formula & space group & functional & magnetic moment per atom [μ_B/atom] \\
\hline
ZrFeBa2O6 & Fm-3m & r²SCAN+U & 0.00 \\
Mn6P2Se3 & R3m & r²SCAN+rVV10 & 0.00 \\
ZrZnLu2O6 & P21/c & HSE & 0.00 \\
Mg2NbN3 & C2/c & r²SCAN & 0.00 \\
Ag2RbAsS4 & I-42m & r²SCAN & 0.00 \\
Cs2Cd5Te6 & P-4m2 & r²SCAN+rVV10 & 0.00 \\
Cl4O2F6 & P-1 & r²SCAN+rVV10 & 0.00 \\
Ta2NiSe4 & P-3m1 & r²SCAN+rVV10 & 0.00 \\